Calculated properties

[ωB97M-V//r2SCAN+rVV10] amorphous HfO2 with 6.7 OH per nm², carrying the product of O-H* + Ru(PhEt)(Et-chd) → O-Ru(PhEt)(Et-chd·H)*, reaction Ru(PhEt)(Et-chd·H)* + H2 → RuH(PhEt)(Et-chd·H)* + H* (with that H on an atom that held the fragment), 1.19 nm² cell (remark: not checked against measurements; a lower path may exist; one patch of a glass that a learned potential made; the precursor's own reaction is doubtful): barrier height measured from the adsorbed state = 1.58 eV, apparent activation energy relative to the separated reactants = 1.41 eV